First-principles data

crystal	space group	theory	result
CoNiCuAl	F-43m	r²SCAN	interband ε2 (3 eV) 7.4; interband ε2 (5 eV) 7.9
monoclinic Tc$_2$P$_3$ (technetium phosphide)	C2/m	r²SCAN	interband ε2 (0.5 eV) 20; interband ε2 (0.75 eV) 15; interband ε2 (1 eV) 19; interband ε2 (1.25 eV) 12; interband ε2 (1.5 eV) 11; interband ε2 (2 eV) 12